Simulation summary

formula & case & functional & remark & shortest C–O bond [angstrom] & length of the longest carbon–oxygen bond [angstrom] & C-C bond distance [angstrom] & z coordinate relative to the highest non-hydrogen atom of the slab without adsorbate [angstrom] \\
\hline
amorphous Ta2O5 with 4.7 OH per nm² & C atom (bonded to 2 O and C) of intact adsorbed acetic acid, coverage 0.79 per nm² & r2SCAN+rVV10 & one small patch, and a learned potential made the glass; the surface is metastable, as it has a lower form; at best metastable, as a reacted form is lower & 1.24 & 1.31 & 1.49 & -1.4 \\